First-principles data

Crystal  Symmetry  Method  Formation energy [eV per atom]
Ru7Hf4As6  Im-3m, no. 229  DFT (PBEsol)  -0.7
Al3Li  R-3m, no. 166  r2SCAN meta-GGA  0.0
Mg7NaK6H8F13  Pmm2, no. 25  r2SCAN meta-GGA  -2.3
IrOs2Te6  Pbca  r2SCAN meta-GGA  -0.2
SnInThSb  P21/m, no. 11  r2SCAN meta-GGA  -0.6
Ba15O14  R-3m  optB86b-vdW  -2.6
CuSnF6  P-1  r²SCAN+U  -2.4
GaLaAs2  Cmc21, no. 36  r2SCAN meta-GGA  -0.9